Computed values

When Sr3TeO6 in P-1 is calculated with r²SCAN + SOC, the valence spin splitting is 0.00 meV, the valence spin splitting coefficient α is 0.00 eV Å, the conduction spin splitting is 0.00 meV and the conduction spin splitting coefficient α is 0.00 eV Å. When CaAu<sub>2</sub>SnSe<sub>4</sub> in I222 is calculated with r²SCAN + SOC, the valence spin splitting is 21 meV, the valence spin splitting coefficient α is 0.14 eV Å, the conduction spin splitting is 2 meV and the conduction spin splitting coefficient α is 0.17 eV Å.